compound & symmetry & case & functional & remark & result \\
\hline
Na12Np4O15N & Cmm2 & - & MS-B86bl & - & largest atomic spin magnetic moment 2.123 μB \\
(110) CsCaBr3 surface & Cmcm & 12.4-Å-thick slab & LDA & - & conduction band minimum below the vacuum level 2.58 eV \\
Y3RhSi3 & P-1 & substitutional Ag on the Rh site (Ag_{Rh}), 1/4 substitution & r2SCAN & - & DOS within ~0.4 eV of EF 0.533 states/eV per atom \\
Tl2MnSnTe4 & I-42m & - & N12 & not the ground state & largest atomic spin magnetic moment 4.108 μB \\
BaLaPd2As2 & P-3m1 & neutral Pd-on-As antisite defect (Pd_{As}), 24-atom simulation cell, with respect to the elemental phases & r2SCAN+SOC & doubtful: it includes the strain energy of another functional's geometry & E_form 2.27 eV \\
(110) RbNa2Bi surface & Fm-3m & 16.9-Å-thick slab & r2SCAN & - & conduction band minimum below the vacuum level 2.42 eV \\
BSi2P & I-42d & (110) surface, 8.8 Å film & r2SCAN & - & surface energy per unit area 1.92 J/m^2 \\
(11-20) SrCa2N2 surface & P-3m1 & 11.8-Å-thick slab & r2SCAN & - & ionization potential 2.82 eV \\
Sc5Se4 & I4/m & Te substituting for Se, 1 in 12 & r2SCAN & - & a-axis length 10.57 angstrom; unit-cell edge length c 3.788 angstrom; doped-site bond distance d_avg, averaged over the 6 nearest neighbours 2.909 angstrom; ΔV_atom/V_atom 1.388 % \\
Hg3ZnSe2Te2 & R3m & neutral Hg vacancy (site 3 of 3), 32-atom cell & r2SCAN & - & mean outward displacement of first-shell atoms from the defect site -0.314 angstrom; maximum host-atom displacement 0.330 angstrom \\
MgSnFeF6 & C2 & (100) surface, 7.9 Å film & PBEsol & - & magnetic moment 0.44 Bohr magnetons per atom \\
Ti2Mo & I4/mmm & (001) surface, 4.7 Å film & PBEsol & - & work function Φ 3.56 eV \\